| Crystal | Space group | System | Functional | Heat of formation [eV/atom] |
|---|---|---|---|---|
| ScSb3Te6 | Pm | - | r²SCAN+rVV10 | -0.5 |
| Ba2Sm2Zn2MnFeO10 | #115 | - | DFT-r2SCAN | -2.6 |
| Mg2RuO4 | #74 | - | DFT-r2SCAN | -2.2 |
| Ru2VO4F2 | #65 | - | r²SCAN+U | -1.9 |
| SrCuScF6 | #12 | - | DFT-r2SCAN | -3.6 |
| W5AuBi | #6 | - | DFT-r2SCAN | 0.0 |
| MgSn2Sb2 | P-3m1 | no spin | r²SCAN+rVV10 | -0.1 |
| Mg3VO4 | #35 | - | DFT-r2SCAN | -2.8 |
| Fe2AsSe3 | #6 | - | DFT-r2SCAN | -0.3 |
| CdMn3Ti2O8 | P2221 | - | r²SCAN+U | -2.5 |
| TaIr2 | #141 | - | DFT-r2SCAN | -0.7 |
| NiW2O6 | #14 | - | DFT-r2SCAN | -2.0 |